Task: estimate the r2SCAN meta-GGA result for Y₂AgO₄ (I4/mmm).
Answer: net magnetization 0.00 Bohr magnetons per atom

Task: estimate the r2SCAN meta-GGA result for ScCoPtSn (F-43m).
Answer: net magnetization 0.48 Bohr magnetons per atom

Task: estimate the r2SCAN+U result for FeOF (Pmn21).
Answer: net magnetization 0.00 Bohr magnetons per atom

Task: estimate the r2SCAN meta-GGA result for RbBa₂TeO₆ (P2₁/c).
Answer: net magnetization 0.10 Bohr magnetons per atom